First-principles data

Within PBE, Au substituting for Cu in SrCaCu2O4 [I4/mmm] (12.5% Au) is found to have a mean density of states in a window of roughly ±0.4 eV centred on EF of 0.188 states/eV per atom.
Within PBEsol, GaAlAs2 (gallium aluminum arsenide) [P3m1] is found to have a lattice constant a of 4.011 Å and a unit cell dimension c of 19.80 Å.
Within PBEsol, the (100) surface of YTaO4 [P21] (15.3 Å film) is found to have a mean nearest-neighbor separation of 2.008 Å, a geometric slab thickness excluding atomic radii of 14.65 Å and a smallest interatomic separation of 1.838 Å.
Within RPBE, the (010) surface plane of TiIrO4 (titanium iridium oxide) [Cmmm] (6.5 Å thin film) is found to have a mean density of states in a window of roughly ±0.2 eV centred on EF of 0.621 states/eV per atom.
When SiO2 (amorphous) is measured, the ionisation energy is 9.4 eV. The (100) surface plane of stishovite (SiO2) (12.6 Å thin film) was studied in LAK, where its ionization energy equals 9.1 eV.
Within PBE+D3(BJ), a neutral Mo vacancy (next to 3 S and 3 Te) in Mo3TiS4Te4 [P3m1] (36-atom supercell, referenced to the pure elements) is found to have a formation enthalpy of 3.9 eV.
Within PBEsol, In3GaAlAs5 [R3m] is found to have a stiffness matrix element C44 of 27.13 GPa, a νH of 0.284, a theoretical Vickers hardness (Hv, empirical model) of 4.593 GPa, a longitudinal sound speed in the polycrystalline material of 4.400 km/s, a transverse sound velocity vt of the polycrystalline aggregate of 2.417 km/s and a θD from the mean sound velocity of 270.7 K.
The (100) surface of MgZn2SeTe2 [Imm2] (8.5 Å film) was studied in PBE0@PBE, where its ionization energy equals 6.4 eV.
The (010) surface plane of LiSrSb (lithium strontium antimonide) [Pnma] (4.7 Å thin film) was studied in PBE0@PBE, where its computed Eg equals 1.9 eV.
Within PBE, the (100) surface plane of Ta-W compound TaW [Cmmm] (11.1 Å thin film) is found to have a mean density of states in a window of roughly ±0.2 eV centred on EF of 1.060 states/eV per atom.
Within PBEsol, a Te-for-Br substitution in a sheet of AuBr (gold bromide) (dopant: Te, 25%) (remark: doubtful: the cells may differ in a second way, such as a distortion that only some of them made, so their differences needn't come from the stated change) is found to have an electron work function of 5.3 eV.
A neutral In vacancy (site 1 of 2) in c-In2O3 (40-atom cell, In-rich growth conditions) was studied in PBE, where its formation enthalpy equals 8.5 eV.
In experiments on NbB2 (hexagonal, P6/mmm), the density is 6.97 g/cm³. NbB2 (niobium boride) [Cmmm] was studied in PBEsol, where its lattice constant a equals 3.095 Å, its b lattice parameter equals 5.357 Å, its unit cell dimension c equals 3.284 Å, its calculated density equals 6.985 g/cm³, its mean nearest-neighbor separation equals 1.999 Å and its average distance between Nb and its 12 nearest neighbours equals 2.426 Å.
Within PBEsol, BAlP2 (11-20) [R3m] (3.5 Å thin film) is found to have a computed Eg of 1.5 eV.
zinc-blende CdS (110) (6.2 Å thin film) was studied in r2SCAN, where its mean nearest-neighbor separation equals 2.490 Å, its geometric slab thickness excluding atomic radii equals 4.417 Å and its smallest interatomic separation equals 2.465 Å.
A Cr-for-Mo substitution in W-Mo compound W3Mo2 [I4/mmm] (substituted fraction x = 1/10) was studied in PBEsol, where its lattice constant a equals 3.136 Å, its unit cell dimension c equals 15.66 Å, its average distance from the dopant site to its 8 nearest neighbors equals 2.687 Å and its per-atom volume change ΔV/V0 equals -0.921 %.